DFT results

Q: What does r²SCAN+rVV10 give for initially clean monoclinic HfO<sub>2</sub>(-111) with 5.3 HBr per nm² adsorbed (simulation cell with a 1.31 nm² cross-section parallel to the surface) (remark: a rebuilt layer, which a real surface needn't reach)?
A: The ⟨q<sub>Bader</sub>⟩, added H, CN_O = 1 is 0.62 e and the mean length of the H-O bonds formed by added H with O coordination number 1 is 0.980 Å.